Calculated properties

With r2SCAN+rVV10 with HSE06 band edges, we obtain for the C(Zn) defect in sphalerite ZnTe (remark: a charge may not be stable; a further charge may be stable) a highest stable defect charge state of 2 e.
With DD-RSH-CAM, we obtain for the Au(C) defect in C [Fd-3m] a highest stable defect charge state of 2 e and a lower end of the stable charge-state range of -2 e.
Calculations on B adatom on free-standing monolayer 2H-MoS2 with dielectric-dependent range-separated hybrid r2SCAN (remark: a charge is only barely stable) yield a most positive thermodynamically stable charge of 2 e and a lowest accessible stable charge state q of -1 e.
Calculations on the Pt(i) defect in wurtzite GaN [P6_3mc] with DD-RSH-CAM (remark: a lower state may be missing; a further charge may be stable; this method missed its lab check) yield a highest stable defect charge state of 4 e and a lower end of the stable charge-state range of 0.00 e.
Calculations on the H(O) defect in quartz-type GeO2 with DFT-HSE06 (remark: a further charge may be stable; this method missed its lab check) yield a highest stable defect charge state of 1 e and a lower end of the stable charge-state range of -1 e.
Calculations on a vanadium substitutional on Ga in Ga1 In1 O4 Zn1 [R3m] with DFT-HSE06 (remark: this method missed its lab check) yield a highest stable defect charge state of 2 e and a lower end of the stable charge-state range of 0.00 e.
With DD-RSH-CAM, we obtain for Si on B's site in cubic BAs [F-43m] (remark: a further charge may be stable; this method missed its lab check) a highest stable defect charge state of 1 e and a lower end of the stable charge-state range of 0.00 e.
Calculations on the Mg(Ti) defect in tetragonal perovskite BaTiO3 with r2SCAN with HSE06 band edges (remark: the perfect host is probably unstable at 0 K) yield a highest stable defect charge state of 0.00 e and a lower end of the stable charge-state range of -2 e.